First-principles data

Crystal, System, Method, Remark, Result
uncoated RuAl(110) substrate, "ordered monolayer of the phosphonic acid C6H7O3P (R-PO(OH)2 → RPO3H* + ½ H2, R = phenyl), 3.19 molecules/nm², 2 per cell", rev-vdW-DF2, not checked against measurements; r2SCAN+rVV10's magnetism here may be an artefact, bare-substrate work function 4.95 eV
"(0001)-oriented wurtzite-phase ZnO, surface-hydroxylated to 5.6 bridging OH groups/nm²", "O atom (bonded to C; 3.7 Å above the adsorbate-free surface's top heavy atom; one of 3 alike) of intact adsorbed Mo(CO)6, surface concentration Γ = 0.92 nm⁻²", r²SCAN on r²SCAN+rVV10 geometries, the slab has an unscreened polarization field; a bond of the surface opens, "ground-state Bader charge of O -1.16 e; Bader charge on O in the core-hole state, including the charge of the hole -0.69 e; screening electrons gained by the adsorbate with the core hole (Bader count, which overstates charge transfer) 0.18; CLS_max − CLS_min for O 1s over like atoms (initial state) 0.15 eV"
amorphous SiO2 with 4.1 OH per nm², "band of the bend of OH bonded to Si (the higher in wavenumber of 2 such; one mode per cell) at the reacting site before the step O-H* + O-Ru(EtCp)* → (O)2Ru* + EtCpH (earlier: Ru(EtCp)(dmpd) binds at O-H and loses dmpd as Hdmpd; dmpd = 2,4-dimethylpentadienyl), 1.5 nm² cell", rev-vdW-DF2, "such values missed their lab check in r2SCAN+rVV10; one small patch, and a learned potential made the glass", ν̃_harm 1149 cm^-1
reaction Ta(N(CH3)2)5(g) + (CH3)2NNH2(g) → TaN(s) + 4 HN(CH3)2(g) + 2 CH3NCH2(g), -, rev-vdW-DF2, "this method missed its lab check, putting depositions too far uphill", "reaction energy from total electronic energies 0.08 eV; reaction free energy ΔG(T = 200 °C, pi = 1 bar for each gas) -3.28 eV; reaction free energy ΔG(T = 300 °C, pi = 1 bar for each gas) -3.92 eV; reaction free energy ΔG(T = 400 °C, pi = 1 bar for each gas) -4.57 eV"